Calculated properties

When Li on Al's site next to O on N's site in wurtzite AlN (P63mc) (charge 0, spin 1/2, about Cs symmetry) is calculated with PBEsol on HSE06 geometries, the total spin population on the Al atoms is 0.02 electrons, the total spin population on the Li atoms is 0.02 electrons, the total spin population on the N atoms is 0.95 electrons and the total spin population on the O atoms is 0.00 electrons.

We ran HSE06 on a nitrogen–vacancy defect pair (N_O–V_Al) in θ-Al2O3 (spin-1/2 center with net charge +1 and roughly C1 symmetry, on the aluminum site surrounded by 4 O at 1.77 Å on average and the oxygen site surrounded by 3 Al at 1.83 Å on average) and found that its total spin population on the Al atoms is 0.03 electrons, its total spin population on the N atoms is 0.73 electrons and its total spin population on the O atoms is 0.24 electrons.